Computed values

formula  space group  case  functional  CBM depth below vacuum [eV]  experimental value
InAuSb2  P3m1  (11-20) facet, 6.4-Å-thick slab  DFT-PBE  4.39  -
zinc-blende aluminium arsenide  -  (110) facet, 10.0-Å-thick slab  DFT-PBE  4.43  AlAs (F-43m): electron affinity 3.5 eV (approximate value)